formula, space group, system, theory, result
LaGeAs, "I-4m2, #119", -, PBE, mean density of states in a window of roughly ±0.2 eV centred on E_F 0.494 states/eV per atom
Sn2GeSe6, -, "ultrathin sheet, ε_biax = +1.5% in plane", PET-OMat-S (machine-learned potential), wavenumber of the lowest-lying optical phonon at the Brillouin zone centre (negative if imaginary) 51.47 cm⁻¹